We ran DFT (r2SCAN) on lead tin sulfide (PbSnS2) (R-3m, no. 166) (+0.5% biaxial strain in the (0001) plane) and found that its unit-cell edge length a is 4.190 Å, its c-axis lattice parameter is 20.32 Å, its crystal density is 6.290 g/cm³, its average nearest-neighbour interatomic distance is 2.937 Å, its minimum distance from Sn to its nearest neighbors is 2.921 Å and its d_max from Sn to its first coordination shell is 2.921 Å. In experiments on unstrained PbSnS2 (teallite, Pnma), the density is 6.36 g/cm³.

We ran hybrid DFT (HSE06) on ZnInAsSe (R3m) (+1% biaxial strain in the (0001) plane) and found that its unit-cell edge length a is 4.243 Å, its c-axis lattice parameter is 20.29 Å, its crystal density is 5.260 g/cm³, its average nearest-neighbour interatomic distance is 2.517 Å, its minimum distance from As to its nearest neighbors is 2.447 Å and its d_max from As to its first coordination shell is 2.598 Å.

When calcium indium gallium oxide (Ca6InGaO2) (Fm-3m, no. 225) (at 4 GPa) is calculated with DFT (r2SCAN), the unit-cell edge length a is 9.429 Å, the crystal density is 3.621 g/cm³, the average nearest-neighbour interatomic distance is 2.552 Å, the minimum distance from Ca to its nearest neighbors is 2.357 Å, the d_max from Ca to its first coordination shell is 2.357 Å and the ΔV/V_0 is -6.159 %.

When Bi3SbS3Te3 (Pm, no. 6) (-2.4% uniaxial strain along [010]) is calculated with r2SCAN+D3(BJ), the unit-cell edge length a is 7.245 Å, the length of lattice vector b is 4.056 Å, the c-axis lattice parameter is 10.46 Å, the crystal density is 6.848 g/cm³, the average nearest-neighbour interatomic distance is 2.891 Å and the minimum distance from Sb to its nearest neighbors is 2.670 Å.